## Ba3Ag2Au2In2 (Cm)
DFT (r2SCAN) results
mean distance from Au to its 4 nearest neighbours: 3.008 Å
mean distance from Ag to its 4 nearest neighbours: 3.008 Å

## Ag3AuHg2O8 (P-1)
DFT (r2SCAN) results
mean distance from Au to its 4 nearest neighbours: 1.993 Å